r2SCAN shifted to the HSE06 gap with spin–orbit coupling gives Pa2PbNa2O7 (space group Imm2) a refractive index at 589 nm (along a) of 1.99, a refractive index at 589 nm (along b) of 2.05 and a refractive index at 589 nm (along c) of 2.03.
r2SCAN shifted to the HSE06 gap gives Bi2KRb3O5 (space group Cm) a refractive index at 589 nm (at 3° from a) of 1.83, a refractive index at 589 nm (nearly perpendicular to the ab plane) of 1.88 and a refractive index at 589 nm (along b) of 1.92.
r2SCAN+rVV10 shifted to the HSE06 gap predicts that CdGa2SnAs4 (space group I-42m) has a refractive index at 589 nm (across c) of 4.26 and a refractive index at 589 nm (along c) of 4.22.
r2SCAN shifted to the HSE06 gap gives Na2YCuF8 (space group P-1) a refractive index at 589 nm (at 49° from b) of 1.39, a refractive index at 589 nm (at 40° from a) of 1.58 and a refractive index at 589 nm (at 46° from c) of 1.63.
r2SCAN+rVV10 shifted to the HSE06 gap gives ordered Cs0.5Li0.5CuI2 (space group I222) a refractive index at 589 nm (along a) of 1.99, a refractive index at 589 nm (along b) of 1.94 and a refractive index at 589 nm (along c) of 1.95.
r2SCAN+rVV10 shifted to the HSE06 gap predicts that K2TbYTe4 (space group P2/m) has a refractive index at 589 nm (perpendicular to the ab plane) of 2.58, a refractive index at 589 nm (along a) of 2.89 and a refractive index at 589 nm (along b) of 2.89.
r2SCAN+U+rVV10 shifted to the HSE06 gap predicts that alpha-MoCl3 has a refractive index at 589 nm (perpendicular to the ab plane) of 2.06, a refractive index at 589 nm (along a) of 2.15 and a refractive index at 589 nm (along b) of 2.15.
r2SCAN+rVV10 shifted to the HSE06 gap predicts that SnInNaS4 (space group I-4) has a refractive index at 589 nm (across c) of 2.39 and a refractive index at 589 nm (along c) of 2.26.
r2SCAN+rVV10 shifted to the HSE06 gap predicts that C6H16Cl4N2O4Pd (space group P-1) has a refractive index at 589 nm (at 37° from c) of 1.57, a refractive index at 589 nm (at 44° from a) of 1.74 and a refractive index at 589 nm (at 41° from b) of 1.77.
r2SCAN+rVV10 shifted to the HSE06 gap gives AgSbSe (space group Pnma) a refractive index at 589 nm (along a) of 3.50, a refractive index at 589 nm (along b) of 3.28 and a refractive index at 589 nm (along c) of 3.47.
r2SCAN+U shifted to the HSE06 gap gives Fe10O9F11 (space group Pm) a refractive index at 589 nm (at 39° from a) of 2.01, a refractive index at 589 nm (along b) of 2.16 and a refractive index at 589 nm (at 41° from c) of 2.19.
r2SCAN+U+rVV10 shifted to the HSE06 gap predicts that RbInVBr6 (space group P-31c) has a refractive index at 589 nm (across c) of 1.94 and a refractive index at 589 nm (along c) of 1.84.
In the lab, Na3PO4 (P-421c) shows a refractive index of 1.499 (at 589 nm, middle principal value). r2SCAN shifted to the HSE06 gap predicts that alpha-Na3PO4 (space group P-42_1c) has a refractive index at 589 nm (across c) of 1.52 and a refractive index at 589 nm (along c) of 1.53.
r2SCAN+rVV10 shifted to the HSE06 gap gives PaCa2Tl3S6 (space group C2/m) a refractive index at 589 nm (along a) of 2.64, a refractive index at 589 nm (along b) of 2.65 and a refractive index at 589 nm (perpendicular to the ab plane) of 2.78.
r2SCAN+rVV10 shifted to the HSE06 gap gives C8H7Br2NO (space group P2_1/c) a refractive index at 589 nm (at 41° from a) of 1.61, a refractive index at 589 nm (along b) of 2.11 and a refractive index at 589 nm (at 43° from c) of 2.15.
r2SCAN shifted to the HSE06 gap gives AuYOSe (space group P2_1) a refractive index at 589 nm (perpendicular to the ab plane) of 2.56, a refractive index at 589 nm (along b) of 2.63 and a refractive index at 589 nm (along a) of 2.63.